Calculated properties

With HSE06 on r²SCAN geometries, we obtain for an O atom (bonded to 1 Ga and 2 Zn; 3.47 Å from the defect) at interstitial H (charge -1; as a hydroxyl; nearest metals Ga at 2.3 Å, Zn at 2.5 Å, Ga at 2.7 Å, Ga at 2.8 Å and Zn at 3.0 Å) in reduced-density amorphous InGaZnO4 (ρ = 4.75 g cm⁻³) (remark: such values missed their lab check; a learned potential made the glass; it may ionize in a larger cell; metals trap two of the electrons, and in HSE06 such forms are almost never as stable as charge +1; includes a lasting rearrangement of the glass) a ¹⁷O quadrupolar coupling constant C_Q of 3.87 MHz.